First-principles data

[r2SCAN] strontium nitride iodide (R-3m): enthalpy of formation = -1.3 eV atom⁻¹
[r2SCAN] tetragonal terbium oxyhydroxide: enthalpy of formation = -2.9 eV atom⁻¹
[PBE] LiLuF4 (I41/a): enthalpy of formation = -3.7 eV atom⁻¹
[r2SCAN] C3Ga3Ta4 (P-3m1): enthalpy of formation = -0.5 eV atom⁻¹
[PBEsol] AcNSn (C2/m): enthalpy of formation = -0.8 eV atom⁻¹
[r²SCAN+D4] AsClIrTe2 (P2_1): enthalpy of formation = -0.4 eV atom⁻¹
[r2SCAN] Ba2O6ReTi (R-3m): enthalpy of formation = -2.8 eV atom⁻¹
[r2SCAN] NaAgTa2O6 (R-3): enthalpy of formation = -2.5 eV atom⁻¹